{"formula": "ordered Cs0.375Rb0.125K0.5Br", "sg": "R-3m", "xc": "r²SCAN+rVV10", "V/N [Å³ per atom]": 40}
{"formula": "Sc2BiN", "sg": "P4/nmm", "xc": "DFT-r2SCAN", "V/N [Å³ per atom]": 19}
{"formula": "MgAl2S4", "sg": "R-3m", "xc": "r²SCAN with spin–orbit coupling", "hole-band spin splitting [meV]": 0.00, "spin-splitting parameter α of the valence band [eV Å]": 0.00, "conduction band spin-splitting energy [meV]": 0.00, "spin-splitting strength α in the conduction band [eV Å]": 0.00}
{"formula": "Cs2RbFe(CN)6", "sg": "P2_1/c", "xc": "DFT-r2SCAN", "G [GPa]": 5.0, "Young's modulus [GPa]": 13.5, "Poisson ratio": 0.35, "calculated density [g/cm³]": 2.58, "bulk modulus B [GPa]": 14.6, "elastic anisotropy (universal index)": 0.72}